Computed values

Compound & System & Theory & Remark & Result \\
\hline
clean tantalum (110) surface & ordered monolayer of the carboxylic acid C9H18O2 (R-COOH → RCOO* + ½ H2, R = octyl) & r2SCAN+rVV10 on rev-vdW-DF2 geometries & not checked against measurements; a small difference, which magnifies errors; at one density or more, a carboxylate has bent over, and binds through its carbon too & energy change per molecule added on taking the packing density from 4.35 to 5.21 per nm² (negative if energy is released) -2.9 eV \\
clean rutile SnO$_{2}$(110) & ordered monolayer of the thiol C7H8S (R-SH → RS* + H*, R = benzyl, H* on a surface anion) & BEEF-vdW on rev-vdW-DF2 geometries & not checked against measurements; sensitive to the slab's thickness; a small difference, which magnifies errors & energy change per molecule added on taking the packing density from 2.33 to 3.11 per nm² (negative if energy is released) -1.5 eV; energy change per molecule added on taking the packing density from 3.11 to 4.66 per nm² (negative if energy is released) 0.2 eV \\
clean copper (111) surface & ordered monolayer of the phosphonic acid C10H6F17O3P (R-PO(OH)2 → RPO3H* + ½ H2, R = 1H,1H,2H,2H-perfluorodecyl) & rev-vdW-DF2 & not checked against measurements; a small difference, which magnifies errors & energy change per molecule added on taking the packing density from 2.60 to 3.04 per nm² (negative if energy is released) -3.8 eV \\